Calculated properties

a-Si3N4 with an areal density of 4.3 per nm² for NH2 and 4.3 per nm² for NH, reaction N-H* + TiCl4 → N-TiCl3* + HCl at a full inhibitor layer of acetic acid (bound by AcOH + NH2* → C2H3O2* + NH3; 4.3 per nm²), less one molecule per cell,, surface cell area 1.16 nm² / r²SCAN+rVV10 (remark: one patch of a glass that a learned potential made; the slab has a lower form) / q_Bader of the reacting N atom at the transition state -1.98 e / q_Bader of the reacting H atom at the transition state 0.43 e / q_Bader of the reacting Ti atom at the transition state 2.13 e / q_Bader of the reacting Cl atom at the transition state -0.57 e